First-principles data

CaAg2Te2 [P-3m1] by vdW-DF3-opt2 → formation energy per atom -0.67 eV per atom
PbSnSSe [R-3m] by r2SCAN (remark: without LO-TO splitting) → ω_max(Γ) 226 cm^-1